Calculations on Cd2Zn3S3Se2 in Imm2 (+1% biaxial strain in the (010) plane) with r2SCAN meta-GGA yield a calculated smallest direct gap of 1.618 eV. With HSE06 hybrid DFT, we obtain for PtCd2 in Fm-3m (remark: without LO-TO splitting) a top optical phonon of 131 cm⁻¹. Calculations on HfWZr2C4 in Pmmm, #47 with PET-OMat-S (machine-learned potential) yield a volume of 12.1 Å³ per atom. Calculations on LiZrIn6 in P4/mmm with DFT (PBEsol) yield a lowest optical phonon at the zone centre (negative if imaginary) of 62.04 cm⁻¹, a resistivity from phonons at 300 K (in the basal plane) of 27.27 μΩ cm, a resistivity from phonons at 300 K (along c) of 22.48 μΩ cm, an electron-phonon coupling constant λ of 0.485 and an electrons' mean free path at 300 K of 6.583 nm. Calculations on V2ZnN in P6_3/mmc, #194 (in the Ti2ZnN lattice) with SG4 yield a density of states within about 0.2 eV of the Fermi level of 0.679 states/eV per atom. With r2SCAN meta-GGA, we obtain for NbFeAs in F-43m a hole mass (harmonic mean over directions) of 0.889 m_e. Calculations on ordered Ta2CSi0.5Ge0.5 in P-6m2, #187 with DFT-LDA yield a volume of 13.6 Å³ per atom. Calculations on VRuCoSi3 in R3m, #160 (at 12 GPa) with r2SCAN meta-GGA yield a volume of 13.2 Å³ per atom. With DFT (PBEsol), we obtain for Ta2WAl9 in Fmmm (remark: without LO-TO splitting) a top optical phonon of 393 cm⁻¹. With r2SCAN meta-GGA, we obtain for Nb5In in P4/mmm, #123 (+2.4% equibiaxial strain in (001)) a lowest optical phonon at the zone centre (negative if imaginary) of 88.91 cm⁻¹. With HSE06 hybrid DFT, we obtain for Be5Co in F-43m, #216 a density of states within about 0.2 eV of the Fermi level of 0.311 states/eV per atom. With DFT (PBEsol), we obtain for Cs2PoBr5Cl in I4mm, #107 a mean electronic relative permittivity of 3.899, a long-wavelength refractive index (mean over directions) of 1.975 and a birefringence (extraordinary less ordinary index) of -0.054. With r2SCAN meta-GGA, we obtain for Fe9Ge in C2/m, #12 (at 20 GPa) a longest distance from Fe to its first shell of neighbours of 2.876 Å and a change in volume of -8.632 %. With r2SCAN meta-GGA, we obtain for B1 gallium antimonide a density of states within about 0.2 eV of the Fermi level of 0.533 states/eV per atom and a mean Fermi velocity of 11.60 10⁵ m/s. Calculations on Mg3Cd2ZnSe6 in P3m1 with PET-OMat-S+D3(BJ) (machine-learned potential) yield a lowest optical phonon at the zone centre (negative if imaginary) of 23.31 cm⁻¹, a mean lattice thermal conductivity at 300 K of 4.351 W/(m K), a lattice thermal conductivity across the c axis at 300 K of 5.141 W/(m K), a lattice thermal conductivity along the c axis at 300 K of 2.769 W/(m K) and a mean lattice thermal conductivity at 300 K with a single isotope of each element of 4.493 W/(m K). Calculations on Ba2CaSbBr2Cl in P4/mmm, #123 with r2SCAN meta-GGA yield a density of 3.718 g/cm³, a mean distance to the nearest neighbour of 3.220 Å, a lattice constant a of 6.635 Å, a lattice constant c of 6.408 Å and a mean distance from the Ba site to its 6 nearest neighbours of 3.280 Å.